Simulation summary

[TASK] N on Si's site near the interface of SiO2 on Si(001) (model 2), 3.1 angstroms inside the silicon from interface 1 (remark: one site in one model; one charge is only metastable; the same calculation in HSE06 missed its lab check): transition level above valence band of Si (+1/0) = -0.12 eV